Crystal; Space group; System; Theory; Remark; Total spin moment per cell [μ_B]; Maximum local spin moment [μ_B]
CrLiAsBr; P3m1; neutral arsenic vacancy (VAs), supercell size: 36 atoms; DFT (PBE); -; 30; 3.338
cubic CaF₂; -; neutral calcium vacancy (VCa), supercell size: 48 atoms; DFT (LDA); -; 2; 0.176
defect chalcopyrite Ga₂ZnS₄; -; chlorine substituting for sulfur (ClS), 1 of 20 replaced; DFT (LDA); -; 0.926; 0.381
ordered Hf₀.₇₅Zr₀.₂₅O₂; Pmm2; nitrogen substituting for oxygen (NO) (site 2 of 6), doped with 12.5% nitrogen; DFT (PBEsol); doubtful: the moment doesn't fit the electron count, so bands are partly filled on this k-mesh; 0.625; 0.315
FeNbSb; F4̄3m; tungsten substituting for niobium (WNb), 1 of 8 replaced; DFT (PBE); doubtful; 0.333; 0.097
ScCu3In2O6; C2/m; neutral H interstitial, 36-atom cell; DFT (PBE); -; 0.946; 0.201
LaYNb2O8; C2; Mo substituting for Nb (site 2 of 2), 1 in 4; r2SCAN+rVV10; -; 1; 0.768
GaIn₂P₃; P3m1; silicon substituting for phosphorus (SiP) (site 5 of 6), doped with 16.7% silicon; DFT (LDA); doubtful; 0.002; 0.001
BiSbS₂I₂; Pmc2₁; tin substituting for bismuth (SnBi), 1 of 4 replaced; DFT (LDA); doubtful: the moment doesn't fit the electron count, so bands are partly filled on this k-mesh; 0.625; 0.166
ordered Sc₀.₈Al₀.₂N; R3̄m; carbon substituting for nitrogen (CN) (site 3 of 3), 1 of 20 replaced; DFT (PBE); doubtful; 0.005; 0.001
Ga₃P₂As; P4̄m2; neutral arsenic vacancy (VAs), supercell size: 24 atoms; HSE06+D3(BJ); doubtful; 0.000; 0.000
Mo₃WS₂Te₆; P6̄m2; iodine substituting for sulfur (IS), 1 of 6 replaced; DFT (PBE); doubtful; 0.000; 0.000